Simulation summary

Within SevenNet-0 (machine-learned potential), monoclinic ordered In0.5Al1.5O3 (space group No. 8) is found to have a ΔHf of -2.63 eV/atom. Within DFT (LDA), MnP-type nickel monosilicide (space group No. 62) (remark: doubtful: it includes the strain energy of another functional's geometry) is found to have a ΔHf of -0.59 eV/atom. As measured, it has a formation enthalpy of -85.9 kJ/mol. Within DFT-PBE, orthorhombic RuCS (space group No. 31) is found to have a ΔHf of 0.32 eV/atom. Within DFT-r2SCAN, orthorhombic MgZn4S3O2 (space group No. 44) is found to have a ΔHf of -1.35 eV/atom.